Computed values

compound & system & theory & remark & ΔEB(In 1s, initial state) with respect to the pristine-film In average [eV] \\
\hline
a-InGaZnO4 & In atom (neighbours O at 2.05, 2.09, 2.12, 2.12 and 2.23 Å; nearest metal Zn at 2.97 Å), defect-free, quenched sample 3 & r2SCAN & not checked against measurements; a learned potential made the glass & -0.03 \\